First-principles data

rev-vdW-DF2 gives Ge2YGaTe5 (R3m) (on the lattice of Ge2BiGaTe5) an average nearest-neighbor distance of 2.891 angstrom and an avg. NN distance at the Y site (6 neighbors) of 3.057 angstrom.
DFT (LDA) gives PdCoSi2 (P21) a cell volume per atom of 12 A^3/atom.